First-principles data

HCOOH adsorbed on (CH<sub>3</sub>)<sub>3</sub>CN-precovered Mo(110) with 2.9 (CH<sub>3</sub>)<sub>3</sub>CN per nm² (A = 1.75 nm²) was studied in r2SCAN+rVV10//rev-vdW-DF2 (remark: the same calculation in rev-vdW-DF2 missed its lab check on clean surfaces), where its adsorption energy (negative if bound) equals -1.55 eV.